compound, space group, functional, formation energy from the elements [eV per atom]
Na₂Pb₂InBr₇, No. 44, r2SCAN+rVV10, -1.18
Ba₃RuO₆, No. 12, r²SCAN, -2.26
SrCaMgBi₂, No. 36, r2SCAN+rVV10, -0.96
ZrRhPd, No. 65, r²SCAN, -0.83
HfCoPdAl, F-43m, r²SCAN, -0.66
ScZr₂Zn, No. 8, r²SCAN, -0.12
Sr3Ag7Ge4, C2/m, r²SCAN, -0.28
Y3Zn2Ga9, Immm, r²SCAN, -0.50
Cs₂PbBe₂Se₄, No. 12, r2SCAN+rVV10, -1.02
Zr₃Fe₈Ga, No. 160, r²SCAN, -0.17
Hf₃NiRh₂Ga₃, No. 189, r²SCAN, -0.81
Na₃Be₂F₈, No. 166, r²SCAN, -2.96
Sr₃LaCo₄O₁₂, No. 6, r2SCAN+U, -2.09
LaRuIn, Pnma, r²SCAN, -0.42
Ag2PuCl6, P21/c, r2SCAN+rVV10, -1.49
Sc2Fe3Al, R-3m, r²SCAN, -0.25
CaSc₂AlO, No. 123, r²SCAN, -1.44
Cs2NbNiS4, Fddd, r2SCAN+rVV10, -1.26
Rb₂KRuO₄, No. 5, r²SCAN, -1.41
Y₂Cr₃O₁₂, No. 70, r²SCAN, -2.48
CsLiTl₂Se₂, No. 26, r2SCAN+rVV10, -0.88
Ta₅VRu₄, No. 123, r²SCAN, -0.35
BaFe₂Nb₂(PO₄)₆, No. 146, r2SCAN+U, -2.61
Sc6Co2Sn, Immm, r²SCAN, -0.34
Fe₂Ni₈As, No. 12, r²SCAN, -0.08
SiTeCl, No. 12, r2SCAN+rVV10, -0.64
alpha1-Cr₂P₂O₇, -, r2SCAN+U, -2.33
C12H12HgN6O8, P-1, r2SCAN+rVV10, -0.26
MgZnGa, No. 12, r²SCAN, -0.12
La4PtGa3, Pmm2, r²SCAN, -0.80
Pt₃Te₂, No. 15, r²SCAN, -0.20
MgPt₂Al₉, No. 141, r²SCAN, -0.40